At the DFT (r2SCAN) level, boron on Si sites in the tetragonal MoSi2(110) / N-terminated WC-type TaN(0001) coincidence interface (solute replacing the most compressed Si atom, one per 0.71 nm², 4:9 surface-cell coincidence, 0.1° rotation, strain on TaN 2.8% and 2.5%) (remark: not checked against measurements; an idealized interface, with no sites tried inside the TaN; the solute relaxes over 1 Å off that site) shows an energy of the segregated solute minus that of the solute on a substitutional site in bulk MoSi2 of -0.39 eV.

According to hybrid DFT (HSE06), an O atom (bonded to 1 H at 1.01 Å, 1 Al at 1.84 Å and 1 Hf at 2.09 Å; bonded to the added H; 0.4 Å into the amorphous HfO2 from the interface) at interstitial H (charge +1; 0.6 Å into the amorphous HfO2 from the interface) in a stack of a-HfO2 on a-Al2O3 (remark: one small model of the interface; includes a wider rearrangement of the stack) has an O IAO charge (ground state) of -0.78 e.

According to HSE06 on r2SCAN geometries, an O atom (bonded to 3 In; 3.44 Å from the defect) at an O vacancy (charge 0; the missing O was bonded to 3 In; nearest metals In at 2.3 Å, In at 2.3 Å, In at 2.4 Å, In at 2.8 Å and In at 3.2 Å) in amorphous indium-zinc oxide (5:1 In:Zn) (remark: such values missed their lab check; a learned potential made the glass) has a ¹⁷O quadrupole coupling C_Q (eQV_zz/h) of 5.00 MHz.

At the optB86b-vdW on r2SCAN geometries level, Si diffusing by the vacancy mechanism in cubic AlRh (space group Pm-3m) (substitutional on the Al site, paired with an Al vacancy, chemical potentials limited by the elemental phases or spontaneous vacancy formation, competing compounds neglected) (remark: the same calculation in r2SCAN missed its lab check; diffusion in real samples may be far faster) shows a Rh-rich activation energy for diffusion via equilibrium vacancies of 1.79 eV and an Al-rich activation energy for diffusion via equilibrium vacancies of 3.52 eV.

At the RPBE on rescaled r2SCAN geometries level, a freestanding [111]-oriented nanowire, 0.57 nm in diameter, of cubic AlOs (space group Pm-3m) (modeled as a periodic Al5Os5 cell of 10 atoms) (remark: partly reconstructed from the ideal cut; functionals differ widely on its moments) shows a maximum atomic magnetic moment of 0.21 Bohr magnetons, a lowest signed atom-resolved magnetic moment (positive along the largest moment) of -0.01 Bohr magnetons and a summed site magnetic moments Σm_i per 10-atom cell of 0.56 Bohr magnetons.

According to LAK on r2SCAN geometries, a Ga atom (bonded to 5 O; 3.54 Å from the defect) at an O vacancy holding two H (charge 0; as two H on metals; the missing O was bonded to 3 Ga; nearest metals Ga at 1.8 Å, Ga at 2.1 Å, Ga at 2.2 Å, Ga at 3.1 Å and Zn at 3.4 Å) in amorphous gallium-zinc oxide (5:1 Ga:Zn) (remark: such values missed their lab check; a learned potential made the glass) has a ⁷¹Ga QCC (C_Q) of 10.7 MHz.

According to dielectric-dependent r2SCAN hybrid on r2SCAN geometries, Bi on Ge's site at the Lomer edge dislocation in Ge (space group Fd-3m) (Burgers vector 1/2⟨110⟩, line along ⟨110⟩, glide plane (001), core structure: 5/7 ring, one defect per 16.1 Å of line) (remark: the same calculation in r2SCAN missed its lab check in Si; an electronic state is unsure; the crystal between the cell's cores is strongly sheared) has a segregation energy to the dislocation for charge state +1, sign chosen so that positive means attraction of 0.77 eV.

According to rev-vdW-DF2, the transition state for phosphorus diffusion into stepped iridium(211) (1.4 P/nm², most stable subsurface site at depth ≤ 2.15 Å ↔ most stable site at depth 2.15–4.3 Å) (remark: the saddle leads to a state with a displaced host atom) has a ν⊥(P) (lower of two modes perpendicular to the path, fixed host) of 437 1/cm and a vibrational wavenumber of P in the frozen host (upper of two modes normal to the path) of 495 1/cm.